{"compound": "VNi2Pd", "space_group": "I4/mmm", "method": "DFT-r2SCAN", "shortest Ni–Ni bond length [angstrom]": 2.57, "nearest-neighbour bond length d(V–Pd) [angstrom]": 2.57}
{"compound": "NbVRhPt", "space_group": "Pmmm", "method": "DFT-r2SCAN", "nearest-neighbour bond length d(Nb–Rh) [angstrom]": 2.75, "nearest-neighbour bond length d(V–Pt) [angstrom]": 2.75}